Computed values

With r²SCAN, we obtain for Nb2Ti3Sb (space group P-3m1) a ΔHf of -0.10 eV/atom.